O_i in a-In-Ga-Zn-O (In:Ga:Zn = 4:2:3), charge state -1, O–Zn bond length 1.94 Å, O–In bond lengths 2.19 and 2.32 Å by r²SCAN (remark: a learned potential made the glass; a lower form of another sort isn't counted; the holes would rather be in the valence band) -> Bader charge of that O -0.92 e